[AM05] TiPtCu2 (space group Cmcm): calculated bandgap = 0.00 eV
[HSE12s] rhombohedral Bi, under uniaxial strain of +3% in the [1-100] direction: calculated bandgap = 0.00 eV [measured: unstrained Bi (R-3m): smallest direct gap 0.01 eV (0 K, L-point gap of a semimetal, indirect band overlap)]